gaseous AlH(CH3N(CH3)NH)(CH3); ωB97X-D3(BJ); net dipole moment 2.94 D
gaseous Co((CH3)3CNH)(CO)3; ωB97X-D3(BJ) (remark: a ground state's spin is unsure); net dipole moment 0.27 D
gaseous Ta(C2H5)2(CH3)3; ωB97X-D3(BJ); net dipole moment 2.24 D
gaseous GeH(OCH3)3; ωB97X-D3(BJ); net dipole moment 1.61 D
gaseous Pt(CH3)(NH2)2Cp; ωB97X-D3(BJ); net dipole moment 2.25 D
gaseous YB6C6H36N3, the monomer of Y2(C2H12B2N)6 (C2H12B2N has SMILES [BH3-][N+]([BH3-])(C)C), from the crystal with space group Pna21, 4 formula units per primitive cell; rev-vdW-DF2; permanent electric dipole moment (μ) 0.03 D
gaseous Mo((CH3)3CN)2(CH3O)Cl; ωB97X-D3(BJ); net dipole moment 4.21 D
gaseous Pb(C14H24P)2 (C14H24P has SMILES Cc1c(C(C)(C)C)[p-]c(C(C)(C)C)c1C), from the crystal, s.g. P21/c, 4 f.u./primitive cell; rev-vdW-DF2; permanent electric dipole moment (μ) 2.96 D; mean r(Pb–P) 2.875 Å
gaseous Mo(OOSi(OSiH3)3)(OH)Cl4; ωB97X-D3(BJ); net dipole moment 3.79 D
gaseous Gd(thd)3(C7H10N2) (C7H10N2 has SMILES CN(C)c1ccncc1), from the crystal with space group P21, 2 formula units per primitive cell, hypothetical packing copied from the Tb analogue; rev-vdW-DF2; permanent electric dipole moment (μ) 7.61 D; mean r(Gd–O) 2.308 Å; mean r(Gd–N) 2.549 Å
gaseous Hf(CH3O)(OH)3; ωB97X-D3(BJ); net dipole moment 0.15 D
gaseous C4H14B2Cl6N2Si2 (SMILES C[Si](C)(Cl)[NH+]1[B-](Cl)(Cl)[NH+]([Si](C)(C)Cl)[B-]1(Cl)Cl), from the crystal with space group Pbca, 4 formula units per primitive cell; rev-vdW-DF2; permanent electric dipole moment (μ) 0.00 D; lowest harmonic vibrational frequency 13 1/cm; mean r(B–Cl) 1.833 Å; mean r(Si–Cl) 2.073 Å; mean r(B–N) 1.603 Å; mean r(Si–C) 1.856 Å
gaseous Nb(NH2NH)(CH3)2Cl2; ωB97X-D3(BJ); net dipole moment 6.80 D
gaseous Ru(C11H19Si)2 (C11H19Si has SMILES CC1(C)C=C[C-]([Si](C)(C)C)C=C1), from the crystal with space group P21/c, 8 formula units per primitive cell, hypothetical packing copied from the Fe analogue; rev-vdW-DF2; permanent electric dipole moment (μ) 1.24 D; mean r(Ru–C) 2.207 Å
gaseous Sc(CH3N(CH3)NH)Br2; ωB97X-D3(BJ); net dipole moment 5.96 D
gaseous Nb(CH3C(O)O)Cl4; ωB97X-D3(BJ); net dipole moment 3.07 D
gaseous Nb(CH3CH(CH3)O)(N(CH3)2)4; ωB97X-D3(BJ); net dipole moment 1.03 D